First-principles data

| crystal | symmetry | case | method | remark | result |
|---|---|---|---|---|---|
| Ca5MgS6 | C2/m | In substituting for Ca (site 1 of 3), 20% In | AM05 | doubtful | net spin magnetisation per cell 0.200 μ_B; largest on-site spin moment 0.074 μ_B |
| monoclinic Sn5Te6 | C2/m | (110) surface, 12.4 Å thick layer | WC | doubtful: it includes the strain energy of another functional's geometry | surface formation energy 0.31 J m-2 |
| monoclinic WAlO4 | C2/m | (110) surface, 14.5 Å thick layer | HSE03 | - | IP 6.03 eV |
| L12 Pd3Sn | Pm-3m | Bi substituting for Pd, 1 in 24 | DFT (r2SCAN) | - | lattice parameter a 4.039 angstrom; ⟨dNN⟩ (dopant site, 12-fold coordination) 2.935 angstrom; relative variation of the volume per atom 2.772 % |
| tetragonal PtAl4Ge | P4/mmm | - | MS1 | doubtful: it includes the strain energy of another functional's geometry | formation energy from the elements -0.49 eV per atom |
| orthorhombic SrMg5In2 | Immm | - | DFT (PBEsol) | doubtful: it relaxed to a cell whose proportions differ from the given one's by over 8% | electronic density of states near the Fermi level (within about 0.2 eV) 0.386 states/eV per atom |
| Sn2OF5 | C2/m | Ge substituting for Sn (site 1 of 3), 12.5% Ge | hybrid DFT (HSE06) | - | computed maximum gap around the Fermi energy 3.552 eV; computed HOMO-LUMO energy gap ΔEHL 3.552 eV |
| monoclinic Cs2NH5 | Cm | (010) surface, 10.9 Å thick layer | DFT-LDA | doubtful: it includes the strain energy of another functional's geometry | surface formation energy 0.21 J m-2 |
| UFe2Si2 | I4/mmm | (100) surface, 3.9 Å film | DFT (PBEsol) | - | magnetic moment 0.00 μB per atom |
| rhombohedral AuAlS2 | R-3m | neutral interstitial Ar atom (Ar_i), 64 atoms per supercell, pure elements as reference | PET-OMAD-S (machine-learned potential) | - | formation energy 2.43 eV |
| trigonal PbPoMnO6 | P312 | - | DFT (r2SCAN) | - | lattice parameter a 5.252 angstrom; c 5.380 angstrom |
| tetragonal Mo9PtNiCu | P4mm | W at the Mo position (WMo) (next to 8 Mo and 4 Ni), 1-in-36 replacement | SCAN+rVV10 | - | electronic density of states near the Fermi level (within about 0.4 eV) 0.715 states/eV per atom |
| tetragonal Hf4PdCu | P4/mmm | (110) surface, 6.7 Å thick layer | N12 | - | electronic density of states near the Fermi level (within about 0.2 eV) 1.096 states/eV per atom |
| cubic barium polonide | Fm-3m | Cs at the Ba position (CsBa), 1-in-16 replacement | mBEEF | doubtful: it includes the strain energy of another functional's geometry | ΔE_sub 2.88 eV |
| triclinic La4InCl5 | P-1 | - | DFT (r2SCAN) | - | electronic density of states near the Fermi level (within about 0.4 eV) 0.504 states/eV per atom |
| tetragonal Co2NiCu | I-4m2 | - | hybrid DFT (HSE06) | - | magnetic moment 1.20 μB per atom |
| orthorhombic lanthanum yttriate | - | As at the O position (AsO) (4-fold site), 1-in-24 replacement | hybrid DFT (HSE06) | - | ΔE_sub 7.30 eV |
| SnGe3O8 | C2 | In substituting for Ge (site 2 of 2), 1 in 6 | r2SCAN0 | doubtful: the run may have ended in a false, metastable or unconverged electronic or spin state | computed maximum gap around the Fermi energy 3.842 eV; computed HOMO-LUMO energy gap ΔEHL 0.000 eV; largest on-site spin moment 0.365 μ_B |
| CaMgAuAl | C2/m | (001) surface, 7.6 Å film | MACE-MPA-0 (machine-learned potential) | - | surface formation energy 0.82 J m-2 |
| thiogallate-type cadmium aluminum sulfide | - | neutral vacancy on the Cd sublattice (VCd), 35 atoms per supercell, pure elements as reference | DFT (r2SCAN) | doubtful: it includes the strain energy of another functional's geometry | formation energy 4.48 eV |
| triclinic LaCoN3 | P-1 | - | BLYP | doubtful: it includes the strain energy of another functional's geometry | formation energy from the elements -0.66 eV per atom |
| Sc3Ni2Ga | P4/mmm | Mn substituting for Ni, 1 in 8 | hybrid DFT (HSE06) | - | electronic density of states near the Fermi level (within about 0.4 eV) 0.445 states/eV per atom |
| Fe2PdNi | I4/mmm | (100) surface, 3.6 Å film | DFT (PBEsol) | - | electron work function 4.60 eV |
| Ta2Sn | I4/mmm | (101) surface, 9.8 Å film | hybrid DFT (HSE06) | doubtful: it includes the strain energy of another functional's geometry | surface formation energy 2.60 J m-2 |